First-principles data

crystal  case  method  remark  result
methylated a-SiO2 representing SiOCH, with surface densities of 2.8 nm⁻² for Si-CH3 and 1.4 nm⁻² for OH  H2 adsorbed on a full inhibitor layer of butylphosphonic acid (bound by BuPO3H2 + OH* → PC4H10O3* + H2O; 0.7 per nm²), 1.45 nm² supercell  transition-state theory on ωB97M-V//r²SCAN+rVV10  r2SCAN+rVV10 missed its lab check on layers' densities and losses; one patch of a glass that a learned potential made; the slab may have a lower form  log10 of the first-order rate constant for molecular desorption in s⁻¹ at 450 °C 13.1
bare a-InGaZnO4  surface Zn atom (bonded to 3 O, and to N of the adsorbate; 1.7 Å below the adsorbate-free surface's top heavy atom) beside intact adsorbed aniline, coverage 0.86 × 10¹⁴ cm⁻²  PBEsol ΔSCF on r²SCAN+rVV10 geometries  its lab check passed, but had no case like this; one small patch, and a learned potential made the glass; its calibration, in a metal, may not carry over  EB(Zn 2p3/2) (adsorbate-free surface E_vac = 0, calibrated to one experimental line) 1027.30 eV